DFT results

Within PET-MAD-S 1.6 (machine-learned potential), Pd4Si in Cmmm is found to have an isotropic shear modulus μ (Hill approximation) of 52.30 GPa, an E_Hill of 140.9 GPa, a Poisson's ratio νH in the Hill approximation of 0.347, a polycrystalline longitudinal sound velocity of 4.747 km s⁻¹, a transverse sound velocity vt of the polycrystalline aggregate of 2.296 km s⁻¹ and a Debye temperature derived from elastic moduli of 310.2 K. As measured, Pd4Si (amorphous) has a shear modulus of 35.5 GPa (293 K), a Young's modulus of 87 GPa and a Poisson's ratio of 0.416 (293 K).